Computed values

formula & space group & system & functional & remark & result \\
\hline
Al3B3N4As2 & P3m1, trigonal & -1.5% biaxial strain in the (0001) plane & r2SCAN+rVV10 & - & lattice strain perpendicular to the (0001) planes 0.483 % \\
InCuPd2 & Fm-3m, cubic & - & HSE06 & - & theoretical band gap Eg 0.00 eV \\
Al5Cu2NiRh2 & Cm, monoclinic & - & SevenNet-l3i5 (machine-learned potential) & - & lowest Γ-point phonon frequency excluding acoustic modes (imaginary reported as negative) 100.5 1/cm \\
PtWTe4 & P2/m, monoclinic & - & r2SCAN+rVV10 & doubtful: it includes the strain energy of another functional's geometry & E_form -0.05 eV per atom \\
MnNd2O4 & I4/mmm, tetragonal & on the lattice of Nd2CuO4 & PBEsol+SOC & - & highest spin magnetic moment among all atomic sites 3.164 μB; largest orbital moment magnitude on any atom 2.165 μB \\
Ti5Cu3Ga2 & P3m1 & - & r²SCAN & - & theoretical band gap Eg 0.00 eV \\
SnPb3MgTe5 & R3m, rhombohedral & R3m order with 7% unlike pairs & r²SCAN & - & configurational energy relative to the ordered R3m structure containing 29% unlike pairs 4.159 meV atom⁻¹ \\
C2H6Hg & P21/c, monoclinic & at 2 GPa & PET-MAD-S 1.6+D3(BJ) (machine-learned potential) & - & cell volume per atom 9.2 Å3/atom \\